Relaxed structures from a DFT study of atomic F adsorbed on Si-terminated TaSi2(10-12) precovered with 15.7 Si per nm²

They can include metastable forms and reference structures, such as a clean host or a free molecule. Learned potentials proposed many of the starting structures, and made any amorphous part.

A slab (FSi84Ta27), relaxed in rev-vdW-DF2 with the first 45 atoms held:
112
Lattice="14.3049 0 0 -4.6427 10.6756 0 0 0 25" pbc="T T F"
Si 10.787 1.638 6
Si 6.519 2.264 6.038
Si -0.298 5.197 6
Si 9.74 5.822 6.038
Si 2.923 8.755 6
Si -1.344 9.381 6.038
Si 13.721 0.529 6.488
Si 2.636 4.087 6.488
Si 5.857 7.646 6.488
Ta 8.317 0.564 6.88
Si 4.068 1.101 6.86
Ta 11.538 4.123 6.88
Si 7.289 4.66 6.86
Ta 0.454 7.681 6.88
Si 10.509 8.218 6.86
Ta 0.257 3.004 7.31
Ta 3.478 6.563 7.31
Ta 6.698 10.121 7.31
Ta 1.67 0.107 7.74
Ta 4.891 3.665 7.74
Ta 8.112 7.224 7.74
Si 9.069 3.049 7.759
Si -2.015 6.607 7.759
Si 1.205 10.166 7.759
Si 12.182 1.921 8.132
Si 1.098 5.48 8.132
Si 4.319 9.038 8.132
Si 6.761 2.045 8.581
Si 2.493 2.671 8.62
Si 9.981 5.604 8.581
Si 5.714 6.229 8.62
Si -1.103 9.162 8.581
Si 8.935 9.788 8.62
Si 9.695 0.936 9.069
Si -1.389 4.494 9.069
Si 1.831 8.053 9.069
Si 0.042 1.508 9.442
Si 3.263 5.067 9.442
Si 6.483 8.625 9.442
Ta 4.291 0.971 9.461
Ta 7.512 4.53 9.461
Ta 10.733 8.088 9.461
Ta 10.536 3.411 9.891
Ta -0.548 6.97 9.891
Ta 2.672 10.528 9.891
Ta 11.954 0.52 10.329
Si 5.036 3.45 10.318
Ta 0.872 4.075 10.339
Si 8.271 7.044 10.345
Ta 4.079 7.622 10.338
Si -2.846 10.573 10.297
Si 8.185 2.29 10.692
Si 11.396 5.88 10.669
Si 0.296 9.43 10.674
Si 2.751 2.466 11.17
Si 12.775 3.063 11.176
Si 5.905 5.973 11.195
Si 1.717 6.646 11.186
Si 9.157 9.523 11.207
Si 4.919 10.169 11.219
Si 5.723 1.305 11.592
Si 8.884 4.95 11.645
Si -2.186 8.429 11.653
Ta 6.739 8.482 12
Ta 0.285 1.399 12.087
Si 10.386 1.909 12.065
Ta 3.471 4.944 12.142
Si -0.733 5.495 12.124
Si 2.465 9.019 12.05
Ta 3.25 0.236 12.378
Ta 6.52 3.725 12.453
Ta 9.724 7.316 12.623
Ta 11.127 4.468 12.793
Si 12.13 0.223 12.925
Ta 7.936 0.92 12.92
Ta 0.074 8.062 12.854
Si 1.027 3.901 12.957
Si 4.458 7.546 12.974
Si 7.334 6.217 13.227
Si -3.651 9.745 13.158
Si 4.279 2.549 13.268
Si 8.896 3.293 13.466
Si -2.165 6.817 13.62
Si 0.885 10.482 13.678
Si 1.673 6.284 13.756
Si -1.163 3.265 13.89
Si 10.119 0.225 14.191
Si 1.83 1.498 14.314
Si 3.588 9.331 14.391
Si 7.554 8.428 14.523
Si 4.371 5.743 14.607
Si 13.803 0.653 14.681
Si 2.785 3.68 14.682
Si 6.326 2.163 14.858
Si 6.489 4.657 15.021
Si -1.408 10.287 14.985
Si 10.424 5.885 15.145
Si 10.693 3.485 15.181
Si 9.865 8.845 15.245
Si -0.931 7.981 15.395
Si 1.424 8.667 15.368
Si 8.733 1.922 15.492
Si 8.107 6.299 15.612
Si 5.577 9.091 15.892
Si 2.569 6.608 16.01
Si -0.709 4.238 16.12
Si 5.251 0.283 16.159
Si 12.486 2.103 16.174
Si 1.597 4.567 16.544
Si 10.473 0.67 16.615
Si -2.003 6.223 16.628
F 2.1 3.832 17.904

A slab (FSi84Ta27), relaxed in rev-vdW-DF2 with the first 45 atoms held:
112
Lattice="14.3049 0 0 -4.6427 10.6756 0 0 0 25" pbc="T T F"
Si 10.787 1.638 6
Si 6.519 2.264 6.038
Si -0.298 5.197 6
Si 9.74 5.822 6.038
Si 2.923 8.755 6
Si -1.344 9.381 6.038
Si 13.721 0.529 6.488
Si 2.636 4.087 6.488
Si 5.857 7.646 6.488
Ta 8.317 0.564 6.88
Si 4.068 1.101 6.86
Ta 11.538 4.123 6.88
Si 7.289 4.66 6.86
Ta 0.454 7.681 6.88
Si 10.509 8.218 6.86
Ta 0.257 3.004 7.31
Ta 3.478 6.563 7.31
Ta 6.698 10.121 7.31
Ta 1.67 0.107 7.74
Ta 4.891 3.665 7.74
Ta 8.112 7.224 7.74
Si 9.069 3.049 7.759
Si -2.015 6.607 7.759
Si 1.205 10.166 7.759
Si 12.182 1.921 8.132
Si 1.098 5.48 8.132
Si 4.319 9.038 8.132
Si 6.761 2.045 8.581
Si 2.493 2.671 8.62
Si 9.981 5.604 8.581
Si 5.714 6.229 8.62
Si -1.103 9.162 8.581
Si 8.935 9.788 8.62
Si 9.695 0.936 9.069
Si -1.389 4.494 9.069
Si 1.831 8.053 9.069
Si 0.042 1.508 9.442
Si 3.263 5.067 9.442
Si 6.483 8.625 9.442
Ta 4.291 0.971 9.461
Ta 7.512 4.53 9.461
Ta 10.733 8.088 9.461
Ta 10.536 3.411 9.891
Ta -0.548 6.97 9.891
Ta 2.672 10.528 9.891
Ta 11.955 0.52 10.329
Si 5.03 3.451 10.321
Ta 0.867 4.064 10.311
Si 8.269 7.044 10.343
Ta 4.077 7.627 10.339
Si -2.844 10.571 10.301
Si 8.185 2.293 10.688
Si 11.398 5.882 10.668
Si 0.295 9.426 10.684
Si 2.755 2.466 11.165
Si 12.774 3.059 11.174
Si 5.891 5.972 11.2
Si 1.717 6.646 11.2
Si 9.161 9.521 11.205
Si 4.92 10.176 11.221
Si 5.716 1.309 11.594
Si 8.882 4.954 11.64
Si -2.179 8.428 11.664
Ta 6.744 8.488 11.995
Ta 0.281 1.384 12.075
Si 10.382 1.914 12.061
Si -0.717 5.491 12.135
Si 2.468 9.023 12.059
Ta 3.445 4.938 12.154
Ta 3.25 0.242 12.391
Ta 6.521 3.728 12.448
Ta 9.722 7.317 12.616
Ta 11.125 4.476 12.79
Si 12.133 0.224 12.925
Ta 7.933 0.936 12.914
Si 1.029 3.833 12.892
Ta 0.085 8.048 12.878
Si 4.474 7.583 12.969
Si 7.323 6.219 13.221
Si -3.648 9.744 13.159
Si 4.293 2.561 13.273
Si 8.894 3.305 13.462
Si -2.173 6.822 13.634
Si 0.898 10.483 13.684
Si 1.517 6.134 13.788
Si -1.181 3.271 13.899
Si 10.125 0.27 14.196
Si 1.816 1.507 14.327
Si 3.607 9.368 14.387
Si 7.559 8.433 14.513
Si 4.284 5.832 14.637
Si 13.807 0.658 14.681
Si 2.782 3.682 14.677
Si 6.323 2.18 14.872
Si 6.404 4.685 15
Si -1.393 10.314 14.995
Si 10.361 5.913 15.123
Si 10.695 3.515 15.18
Si 9.865 8.829 15.235
Si 1.438 8.623 15.329
Si -0.976 7.999 15.407
Si 8.728 1.957 15.498
Si 8.041 6.289 15.62
Si 5.606 9.133 15.873
Si 1.388 5.001 16.029
Si -0.833 4.299 16.138
Si 5.289 0.258 16.155
Si 12.489 2.109 16.18
Si 2.755 6.832 16.269
Si 10.466 0.7 16.624
Si -2.117 6.288 16.653
F 3.438 7.243 17.687

A slab (FSi84Ta27), relaxed in rev-vdW-DF2 with the first 45 atoms held:
112
Lattice="14.3049 0 0 -4.6427 10.6756 0 0 0 25" pbc="T T F"
Si 10.787 1.638 6
Si 6.519 2.264 6.038
Si -0.298 5.197 6
Si 9.74 5.822 6.038
Si 2.923 8.755 6
Si -1.344 9.381 6.038
Si 13.721 0.529 6.488
Si 2.636 4.087 6.488
Si 5.857 7.646 6.488
Ta 8.317 0.564 6.88
Si 4.068 1.101 6.86
Ta 11.538 4.123 6.88
Si 7.289 4.66 6.86
Ta 0.454 7.681 6.88
Si 10.509 8.218 6.86
Ta 0.257 3.004 7.31
Ta 3.478 6.563 7.31
Ta 6.698 10.121 7.31
Ta 1.67 0.107 7.74
Ta 4.891 3.665 7.74
Ta 8.112 7.224 7.74
Si 9.069 3.049 7.759
Si -2.015 6.607 7.759
Si 1.205 10.166 7.759
Si 12.182 1.921 8.132
Si 1.098 5.48 8.132
Si 4.319 9.038 8.132
Si 6.761 2.045 8.581
Si 2.493 2.671 8.62
Si 9.981 5.604 8.581
Si 5.714 6.229 8.62
Si -1.103 9.162 8.581
Si 8.935 9.788 8.62
Si 9.695 0.936 9.069
Si -1.389 4.494 9.069
Si 1.831 8.053 9.069
Si 0.042 1.508 9.442
Si 3.263 5.067 9.442
Si 6.483 8.625 9.442
Ta 4.291 0.971 9.461
Ta 7.512 4.53 9.461
Ta 10.733 8.088 9.461
Ta 10.536 3.411 9.891
Ta -0.548 6.97 9.891
Ta 2.672 10.528 9.891
Ta 11.954 0.521 10.328
Si 5.029 3.452 10.321
Ta 0.864 4.061 10.317
Si 8.268 7.045 10.344
Ta 4.077 7.62 10.329
Si -2.848 10.578 10.3
Si 8.187 2.292 10.685
Si 11.4 5.873 10.667
Si 0.29 9.428 10.68
Si 2.757 2.469 11.167
Si 12.774 3.064 11.201
Si 5.897 5.974 11.207
Si 1.704 6.64 11.201
Si 9.159 9.53 11.21
Si 4.922 10.178 11.217
Si 5.707 1.312 11.602
Si 8.885 4.952 11.644
Si -2.179 8.452 11.657
Ta 0.296 1.378 12.044
Ta 6.744 8.495 12.001
Si 2.464 9.013 12.041
Si 10.39 1.916 12.07
Ta 3.449 4.944 12.148
Si -0.697 5.491 12.123
Ta 3.245 0.245 12.397
Ta 6.516 3.732 12.454
Ta 9.728 7.319 12.592
Ta 11.124 4.492 12.827
Si 12.139 0.243 12.927
Ta 7.931 0.938 12.908
Si 1.001 3.837 12.915
Ta 0.086 8.048 12.862
Si 4.48 7.574 12.954
Si 7.335 6.223 13.238
Si -3.665 9.744 13.167
Si 4.279 2.579 13.282
Si 8.889 3.299 13.467
Si -2.164 6.842 13.554
Si 0.882 10.479 13.698
Si 1.636 6.273 13.85
Si -1.163 3.399 14
Si 10.119 0.242 14.187
Si 1.787 1.527 14.312
Si 3.579 9.369 14.355
Si 7.492 8.4 14.546
Si 4.266 5.837 14.614
Si 13.782 0.722 14.666
Si 2.746 3.702 14.671
Si 6.311 2.174 14.871
Si 6.376 4.676 14.995
Si -1.404 10.358 15.017
Si 10.274 5.958 15.093
Si 10.636 3.546 15.212
Si 9.797 8.86 15.237
Si 1.453 8.624 15.342
Si -0.971 8.037 15.383
Si 8.7 1.932 15.492
Si 7.967 6.274 15.678
Si 5.514 9.087 15.893
Si 1.435 5.133 16.018
Si 5.289 0.27 16.168
Si 12.439 2.136 16.162
Si -0.746 4.29 16.256
Si 2.925 6.933 16.381
Si -2.111 6.257 16.459
Si 10.431 0.668 16.604
F -2.483 6.618 17.999
